First-principles data

- Zn12Ge5SiO24 (P1): r2SCANh volume 13.1 Å^3/atom